Simulation summary

Pt2PdGe (Fmmm, orthorhombic), tin substitutional on germanium (Sn_Ge), 1 out of 8 by r2SCAN => energy of substitution -0.1 eV
Y8ZnAl2 (C2/m, monoclinic) by r2SCAN => cell volume per atom 28 A^3/atom
Au2Cu2Sn3Bi (P3m1) by r2SCAN => electronic density of states near the Fermi level (within about 0.2 eV) 0.387 states/eV per atom
Fr2ZnF5 (P4/mmm, tetragonal), neutral fluorine vacancy (V_F) (6-fold site), 32-atom supercell, referenced to the pure elements by PET-MAD-S 1.6 (machine-learned potential) => E_f -0.2 eV